Simulation summary

Calculations on LiH [Fm-3m] (shear strain of +3.6% between the [110] and [001] directions) with DFT (PBEsol) yield a mean distance to the nearest neighbour of 1.987 Å, a shortest distance from H to its first shell of neighbours of 1.987 Å and a longest distance from H to its first shell of neighbours of 1.987 Å.
Calculations on a nanosheet of CrBr3 with r2SCAN meta-GGA yield a largest spin moment on one atom of 3.050 μB.